DFT results

[r2SCAN+U] Cs3NiCoO5 (space group No. 1): volume = 23.0 Å³ per atom
[DFT-r2SCAN] GaOsO4 (space group No. 113): volume = 10.4 Å³ per atom